At the r2SCAN+rVV10//rev-vdW-DF2 level, the reaction CH3CH2I* → CH3CHI* + H* on Ru(0001) precovered with 1.3 hfac per nm² (1.59 nm² cell, hfac: hexafluoroacetylacetonate) (remark: the same calculation in rev-vdW-DF2 missed its lab check on clean surfaces' barriers; only an estimate, as no saddle converged; further bonds break past the saddle) shows an intrinsic activation energy of the surface step, from the adsorbed reactant of 0.63 eV and a reverse activation barrier from the separately adsorbed products of 0.96 eV. According to RPBE//rev-vdW-DF2, the reaction AlH2(Cp)* → AlH(Cp)* + H* on Al/Cu-terminated θ-CuAl2(101) (remark: an earlier saddle may be higher; the top lies below the separated reactants or products) has an intrinsic activation energy of the surface step, from the adsorbed reactant of -0.19 eV and a transition-state level on the energy profile, with the gas-phase reactant as zero of -0.74 eV. According to rev-vdW-DF2, the reaction AlH(CH3)2* → AlH(CH3)* + CH3* on Al/Sc-terminated Al3Sc(111) precovered with 4.3 N(CH3)2 per nm² (1.16 nm² cell) (remark: this method missed its lab check on clean surfaces' barriers; the barrier may be far too high, as the path may not begin at the reactant's lowest pose; the surface itself rearranges) has an intrinsic activation energy of the surface step, from the adsorbed reactant of 1.39 eV and a transition-state level on the energy profile, with the gas-phase reactant as zero of -0.16 eV. According to rev-vdW-DF2, the reaction Ti(N(CH3)2)2Cl2* → Ti(N(CH3)2)Cl2* + N(CH3)2* on Si-terminated C54-TiSi2(111) precovered with 5.1 I per nm² (periodic surface cell of 1.36 square nanometres) (remark: this method missed its lab check on clean surfaces' barriers; the surface itself rearranges; only an estimate, as no saddle converged) has an intrinsic activation energy of the surface step, from the adsorbed reactant of 0.86 eV. According to r2SCAN+rVV10//rev-vdW-DF2, the reaction CoH* → Co* + H* on Co/Si-terminated CoSi2(110) (remark: the same calculation in rev-vdW-DF2 missed its lab check) has an intrinsic activation energy of the surface step, from the adsorbed reactant of 0.32 eV. At the RPBE//rev-vdW-DF2 level, the reaction cyclo[CH(O)CHCHCHCH]* → CHCHCHCHCHO* on Pt(111) shows an intrinsic activation energy of the surface step, from the adsorbed reactant of 0.86 eV. At the optB88-vdW//rev-vdW-DF2 level, the reaction Ni(iPr-amd)2* → Ni(CH3CH(CH3)NC(CH2)NCH(CH3)CH3)(iPr-amd)* + H* on Ni/Si-terminated NiSi(111) precovered with 3.9 Cl per nm² (1.54 nm² cell, iPr-amd: N,N'-diisopropylacetamidinate) (remark: the same calculation in rev-vdW-DF2 missed its lab check on clean surfaces' barriers; the surface itself rearranges; the layer rearranges into a higher form than its reference, and a lower one may exist; an adsorbed state may be short-lived; the saddle has no imaginary mode on a rigid slab; the search may have missed a lower arrangement of the layer) shows an intrinsic activation energy of the surface step, from the adsorbed reactant of 1.50 eV. According to RPBE//rev-vdW-DF2, the reaction Hf(MeCp)(NH)* → Hf(MeCp)* + NH* on Hf/N-terminated HfN(100) has an intrinsic activation energy of the surface step, from the adsorbed reactant of 2.13 eV. At the r2SCAN+rVV10//rev-vdW-DF2 level, the reaction Ni(dmap)2* → Ni(CH3N(CH3)CH2C(CH3)O)(dmap)* + H* on Al/Ni-terminated NiAl(110) precovered with 21.9 Ni per nm² (1.64 nm² cell, dmap: 1-dimethylamino-2-propoxide) (remark: the same calculation in rev-vdW-DF2 missed its lab check on clean surfaces' barriers; may include the slab's own magnetism) shows an intrinsic activation energy of the surface step, from the adsorbed reactant of 1.05 eV and a transition-state level on the energy profile, with the gas-phase reactant as zero of -2.60 eV. According to optB88-vdW//rev-vdW-DF2, BH3(ads) → BH2(ads) + H(ads) on Ir(111) at a Cl precoverage of 7.8 nm⁻² (periodic surface cell of 1.03 square nanometres) (remark: the same calculation in rev-vdW-DF2 missed its lab check on clean surfaces' barriers; the layer rearranges into a higher form than its reference, and a lower one may exist; the search may have missed a lower arrangement of the layer; the saddle is mainly another motion than the bond's breaking; further bonds break past the saddle) has an intrinsic activation energy of the surface step, from the adsorbed reactant of 0.11 eV. At the r2SCAN+rVV10//rev-vdW-DF2 level, the cleavage of SiH3Cl* into SiH3* and Cl* on the (100) face of Co/Si-terminated CoSi predosed with 2.6 acac per square nanometre (1.56 nm² cell, acac: acetylacetonate) (remark: the same calculation in rev-vdW-DF2 missed its lab check on clean surfaces' barriers; the barrier may be too high, as the path starts above the reactants' lowest state; the slab's lower magnetic state isn't used) shows an intrinsic activation energy of the surface step, from the adsorbed reactant of 0.69 eV, a reverse activation barrier from the separately adsorbed products of 0.77 eV and a transition-state level on the energy profile, with the gas-phase reactant as zero of -0.02 eV. At the r2SCAN+rVV10//rev-vdW-DF2 level, the reaction AlHCl2* → AlCl2* + H* on Al-terminated Ni2Al3(10-11) (remark: the same calculation in rev-vdW-DF2 missed its lab check) shows an intrinsic activation energy of the surface step, from the adsorbed reactant of 0.56 eV and a transition-state level on the energy profile, with the gas-phase reactant as zero of -1.95 eV.